{"compound": "bare hexagonal La2O3(0001)", "system": "ordered monolayer of the carboxylic acid C9H18O2 (R-COOH → RCOO* + H*, R = octyl, H* on a surface anion), 2.99 molecules per nm², 2 per cell", "method": "optB88-vdW on rev-vdW-DF2 geometries", "remark": "not checked against measurements; includes a rearrangement of the surface", "reaction energy per molecule (from the uncoated surface and the gas, negative if favourable) [eV]": -2.76}
{"compound": "clean, distorted cubic TaN(100) surface", "system": "surface Ta atom (bonded to 5 N, and to Ge of the adsorbate; 0.6 Å below the adsorbate-free surface's top heavy atom) beside reacted GeCl4 (split into Cl2Ge (on Ta) and 2 × Cl (on Ta)), at a coverage of 0.65/nm²", "method": "r2SCAN ΔSCF on r2SCAN+rVV10 geometries", "remark": "its lab check passed, but had no case like this; the thin slab distorts; the surface is metastable, as it has a lower form; the slab is probably too thin, so it may be 0.4 eV off; its calibration, in a metal, may not carry over; other products may be lower", "core-level Ta 4f7/2 binding energy (from the Fermi level, calibrated to one measured line) [eV]": 23.48}
{"compound": "bare Ag(111)", "system": "band of the antisymmetric C-H stretch of CH3 bonded to Si (6 modes per cell) at the reacting site after the step SiMe3(NMe2) → SiMe3* + NMe2*, 1.2 nm² cell", "method": "rev-vdW-DF2", "remark": "not checked against measurements; the product may have lower forms", "infrared intensity (per cell, field normal to the surface) [km/mol]": 17}
{"compound": "zinc blende AlN co-doped with 2.08% Li and 4.17% Ti on the cation sites", "system": "fully relaxed, single Al45Ti2LiN48 SQS", "method": "r2SCAN+rVV10", "remark": "not checked against measurements", "energy relative to the wurtzite phase [meV per formula unit]": 59.1}